Computed values

## Ti2GeC MAX phase in P6_3/mmc
linear response in r2SCAN results
electron-phonon coupling λ in r2SCAN: 0.36

## tetragonal SrIr4B4 in P4_2/n
linear response in r2SCAN results
electron-phonon coupling λ in r2SCAN: 0.63

## tetragonal HfHg in P4/nmm
linear response in r2SCAN results
electron-phonon coupling λ in r2SCAN: 0.91

## tetragonal TbPtIn5 in P4/mmm
linear response in r2SCAN results
electron-phonon coupling λ in r2SCAN: 0.42

## gamma-Nb4N3 in I4/mmm
linear response in r2SCAN results
electron-phonon coupling λ in r2SCAN: 0.88

## orthorhombic TiNbAs in Pnma
linear response in r2SCAN results
electron-phonon coupling λ in r2SCAN: 0.35

## tetragonal Ti4ZnGa5 in P4/m
linear response in r2SCAN results
electron-phonon coupling λ in r2SCAN: 0.26

## monoclinic Dy2Al3Si2 in C2/m
linear response in r2SCAN results
electron-phonon coupling λ in r2SCAN: 0.28

## tetragonal ThTc2Si2 in I4/mmm
linear response in r2SCAN results
electron-phonon coupling λ in r2SCAN: 0.79